Simulation summary

GFN1-xTB (tight binding) predicts that SnTiNb2S8 in C2 has an average DOS within approximately ±0.4 eV of the Fermi level of 1.050 states/eV per atom.
r2SCAN meta-GGA predicts that P substituting for S in ScInS2 in P63/mmc (1 in 16) (remark: doubtful: the cells may differ in a second way, such as a distortion that only some of them made, so their differences needn't come from the stated change) has a unit cell dimension a of 3.748 angstrom, a unit-cell parameter c of 15.20 angstrom, an average distance from the impurity site to the 3 nearest atoms of 2.697 angstrom and a volume change per atom of 2.618 %.